{"formula": "As2 Ca1 Ni5", "sg": "Immm", "xc": "DFT-r2SCAN", "3d-projected electron count per Ni site in the occupied bands": 8.9, "DOS-weighted average of E − E_F over occupied Ni 3d states [eV]": -1.98, "4s-projected electron count per As site in the occupied bands": 1.7, "DOS-weighted average of E − E_F over occupied As 4s states [eV]": -12.50, "4p-projected electron count per As site in the occupied bands": 4.0, "DOS-weighted average of E − E_F over occupied As 4p states [eV]": -4.92}
{"formula": "Y5P4Se", "sg": "C2/m", "xc": "DFT-r2SCAN", "4d-projected electron count per Y site in the occupied bands": 2.0, "3p-projected electron count per P site in the occupied bands": 4.0, "DOS-weighted average of E − E_F over occupied P 3p states [eV]": -2.97, "4p-projected electron count per Se site in the occupied bands": 4.7, "DOS-weighted average of E − E_F over occupied Se 4p states [eV]": -4.52}
{"formula": "At5 In3 Tl2", "sg": "C2/m", "xc": "r2SCAN+rVV10", "6s-projected electron count per Tl site in the occupied bands": 2.0, "mean energy of the filled thallium 6s states measured from the valence band edge [eV]": -5.23, "6p-projected electron count per Tl site in the occupied bands": 1.0, "mean energy of the filled thallium 6p states measured from the valence band edge [eV]": -3.68, "5s-projected electron count per In site in the occupied bands": 1.9, "mean energy of the filled indium 5s states measured from the valence band edge [eV]": -3.53}
{"formula": "Te3 Y2", "sg": "C2/c", "xc": "r2SCAN+rVV10", "4d-projected electron count per Y site in the occupied bands": 1.9, "5s-projected electron count per Te site in the occupied bands": 1.7, "mean energy of the filled tellurium 5s states measured from the valence band edge [eV]": -10.49, "5p-projected electron count per Te site in the occupied bands": 4.6, "mean energy of the filled tellurium 5p states measured from the valence band edge [eV]": -2.05}
{"formula": "Ag1 Ga2 Sc5", "sg": "I4/mcm", "xc": "DFT-r2SCAN", "4p-projected electron count per Ga site in the occupied bands": 2.8, "DOS-weighted average of E − E_F over occupied Ga 4p states [eV]": -2.09}
{"formula": "Ag2 Ge1 Hg1 Se3 Te1", "sg": "Cm", "xc": "r2SCAN+rVV10", "4p-projected electron count per Ge site in the occupied bands": 2.3, "5s-projected electron count per Te site in the occupied bands": 1.8, "DOS-weighted average of E − E_F over occupied Te 5s states [eV]": -11.46, "5p-projected electron count per Te site in the occupied bands": 4.5, "DOS-weighted average of E − E_F over occupied Te 5p states [eV]": -2.78, "4p-projected electron count per Se site in the occupied bands": 4.7}
{"formula": "ScPtSi", "sg": "P-6m2", "xc": "DFT-r2SCAN", "3d-projected electron count per Sc site in the occupied bands": 1.9, "DOS-weighted average of E − E_F over occupied Sc 3d states [eV]": -2.74, "5d-projected electron count per Pt site in the occupied bands": 9.0, "DOS-weighted average of E − E_F over occupied Pt 5d states [eV]": -4.11, "3p-projected electron count per Si site in the occupied bands": 3.1, "DOS-weighted average of E − E_F over occupied Si 3p states [eV]": -3.78}
{"formula": "Ba3 O9 Sc1 Sn2", "sg": "P-3m1", "xc": "DFT-r2SCAN", "5p-projected electron count per Sn site in the occupied bands": 0.9, "DOS-weighted average of E − E_F over occupied Sn 5p states [eV]": -3.50, "2p-projected electron count per O site in the occupied bands": 5.1, "DOS-weighted average of E − E_F over occupied O 2p states [eV]": -1.55}
{"formula": "Bi1 Pd3", "sg": "Pmma", "xc": "DFT-r2SCAN", "4d-projected electron count per Pd site in the occupied bands": 9.4, "DOS-weighted average of E − E_F over occupied Pd 4d states [eV]": -2.62, "6s-projected electron count per Bi site in the occupied bands": 1.7, "DOS-weighted average of E − E_F over occupied Bi 6s states [eV]": -11.20, "6p-projected electron count per Bi site in the occupied bands": 3.0, "DOS-weighted average of E − E_F over occupied Bi 6p states [eV]": -4.25}
{"formula": "Ag4 Ge2 Sc3 Si2", "sg": "Immm", "xc": "DFT-r2SCAN", "3d-projected electron count per Sc site in the occupied bands": 1.9, "DOS-weighted average of E − E_F over occupied Sc 3d states [eV]": -2.04, "4d-projected electron count per Ag site in the occupied bands": 9.7, "DOS-weighted average of E − E_F over occupied Ag 4d states [eV]": -5.90, "4s-projected electron count per Ge site in the occupied bands": 1.4, "DOS-weighted average of E − E_F over occupied Ge 4s states [eV]": -9.13}
{"formula": "Ir1 P1 Ti1", "sg": "P21/m", "xc": "DFT-r2SCAN", "3d-projected electron count per Ti site in the occupied bands": 3.0, "DOS-weighted average of E − E_F over occupied Ti 3d states [eV]": -2.55, "5d-projected electron count per Ir site in the occupied bands": 7.9, "DOS-weighted average of E − E_F over occupied Ir 5d states [eV]": -4.01, "3p-projected electron count per P site in the occupied bands": 3.7, "DOS-weighted average of E − E_F over occupied P 3p states [eV]": -5.80}
{"formula": "Br9 Cd2 Cs3 Pu1", "sg": "P-3m1", "xc": "r2SCAN+U", "5p-projected electron count per Cs site in the occupied bands": 6.0, "DOS-weighted average of E − E_F over occupied Cs 5p states [eV]": -9.90, "4d-projected electron count per Cd site in the occupied bands": 10, "DOS-weighted average of E − E_F over occupied Cd 4d states [eV]": -10.03, "6d-projected electron count per Pu site in the occupied bands": 1.7, "5f-projected electron count per Pu site in the occupied bands": 5.7}
{"formula": "Na3Y2CrO6", "sg": "C2/m", "xc": "r2SCAN+U", "4d-projected electron count per Y site in the occupied bands": 1.3, "mean energy of the filled yttrium 4d states measured from the valence band edge [eV]": -2.92, "3d-projected electron count per Cr site in the occupied bands": 4.1, "mean energy of the filled chromium 3d states measured from the valence band edge [eV]": -1.84, "2p-projected electron count per O site in the occupied bands": 5.1, "mean energy of the filled oxygen 2p states measured from the valence band edge [eV]": -2.31}
{"formula": "Ca2PtAs2", "sg": "C2/m", "xc": "DFT-r2SCAN", "5d-projected electron count per Pt site in the occupied bands": 9.2, "DOS-weighted average of E − E_F over occupied Pt 5d states [eV]": -3.76, "4s-projected electron count per As site in the occupied bands": 1.7, "DOS-weighted average of E − E_F over occupied As 4s states [eV]": -11.77, "4p-projected electron count per As site in the occupied bands": 4.2, "DOS-weighted average of E − E_F over occupied As 4p states [eV]": -3.70}
{"formula": "Ag2 Al3 Ni1 Sc1 Zr2", "sg": "Amm2", "xc": "DFT-r2SCAN", "3d-projected electron count per Sc site in the occupied bands": 1.8, "DOS-weighted average of E − E_F over occupied Sc 3d states [eV]": -1.80, "4d-projected electron count per Zr site in the occupied bands": 3.1, "DOS-weighted average of E − E_F over occupied Zr 4d states [eV]": -1.84, "3d-projected electron count per Ni site in the occupied bands": 8.8, "DOS-weighted average of E − E_F over occupied Ni 3d states [eV]": -2.34}
{"formula": "Ni2SnS3", "sg": "P-3m1", "xc": "DFT-r2SCAN", "3d-projected electron count per Ni site in the occupied bands": 8.6, "DOS-weighted average of E − E_F over occupied Ni 3d states [eV]": -2.58, "5s-projected electron count per Sn site in the occupied bands": 1.8, "DOS-weighted average of E − E_F over occupied Sn 5s states [eV]": -6.67, "5p-projected electron count per Sn site in the occupied bands": 1.9, "3p-projected electron count per S site in the occupied bands": 4.6}
{"formula": "La6Sn2Ge", "sg": "Amm2", "xc": "DFT-r2SCAN", "5d-projected electron count per La site in the occupied bands": 2.2, "DOS-weighted average of E − E_F over occupied La 5d states [eV]": -1.33, "4f-projected electron count per La site in the occupied bands": 0.1, "DOS-weighted average of E − E_F over occupied La 4f states [eV]": -0.99, "5s-projected electron count per Sn site in the occupied bands": 1.3, "DOS-weighted average of E − E_F over occupied Sn 5s states [eV]": -6.91}
{"formula": "CaRuGe2", "sg": "P21/m", "xc": "DFT-r2SCAN", "4d-projected electron count per Ru site in the occupied bands": 7.6, "DOS-weighted average of E − E_F over occupied Ru 4d states [eV]": -2.40, "4s-projected electron count per Ge site in the occupied bands": 1.4, "DOS-weighted average of E − E_F over occupied Ge 4s states [eV]": -9.02, "4p-projected electron count per Ge site in the occupied bands": 3.0, "DOS-weighted average of E − E_F over occupied Ge 4p states [eV]": -3.24}
{"formula": "Cr1 F6 Li1 Mn1", "sg": "P-31c", "xc": "r2SCAN+U", "3d-projected electron count per Mn site in the occupied bands": 5.1, "mean energy of the filled manganese 3d states measured from the valence band edge [eV]": -1.67, "3d-projected electron count per Cr site in the occupied bands": 3.9, "mean energy of the filled chromium 3d states measured from the valence band edge [eV]": -2.68, "2p-projected electron count per F site in the occupied bands": 5.7, "mean energy of the filled fluorine 2p states measured from the valence band edge [eV]": -4.32}
{"formula": "KAuI2", "sg": "R-3m", "xc": "r2SCAN+rVV10", "3p-projected electron count per K site in the occupied bands": 6.0, "mean energy of the filled potassium 3p states measured from the valence band edge [eV]": -12.87, "5d-projected electron count per Au site in the occupied bands": 9.8, "mean energy of the filled gold 5d states measured from the valence band edge [eV]": -1.76, "5p-projected electron count per I site in the occupied bands": 5.5, "mean energy of the filled iodine 5p states measured from the valence band edge [eV]": -1.42}
{"formula": "Ag6 Ba12 In1", "sg": "Im-3", "xc": "DFT-r2SCAN", "5p-projected electron count per In site in the occupied bands": 3.7, "DOS-weighted average of E − E_F over occupied In 5p states [eV]": -0.56}
{"formula": "Cr1 Re2 Se4", "sg": "P1", "xc": "DFT-r2SCAN", "3d-projected electron count per Cr site in the occupied bands": 5.1, "mean energy of the filled chromium 3d states measured from the valence band edge [eV]": -2.17, "5d-projected electron count per Re site in the occupied bands": 5.7, "mean energy of the filled rhenium 5d states measured from the valence band edge [eV]": -3.26, "4p-projected electron count per Se site in the occupied bands": 4.4, "mean energy of the filled selenium 4p states measured from the valence band edge [eV]": -3.57}
{"formula": "Co1 Sn1 Ti1", "sg": "Pnma", "xc": "DFT-r2SCAN", "5p-projected electron count per Sn site in the occupied bands": 3.2, "DOS-weighted average of E − E_F over occupied Sn 5p states [eV]": -3.41}
{"formula": "HfTiB4", "sg": "Immm", "xc": "DFT-r2SCAN", "5d-projected electron count per Hf site in the occupied bands": 3.1, "DOS-weighted average of E − E_F over occupied Hf 5d states [eV]": -4.44, "3d-projected electron count per Ti site in the occupied bands": 2.8, "DOS-weighted average of E − E_F over occupied Ti 3d states [eV]": -3.10, "2p-projected electron count per B site in the occupied bands": 2.5, "DOS-weighted average of E − E_F over occupied B 2p states [eV]": -5.27}